Simulation summary

Compound	Symmetry	Functional	Result
lithium iron arsenate	Pc	r²SCAN+U	crystal density 3.58 g/cm^3; formation energy with respect to competing phases 46 meV per atom
Li₂MoO₆Tc	R3	r²SCAN+U	bulk modulus B0 149 GPa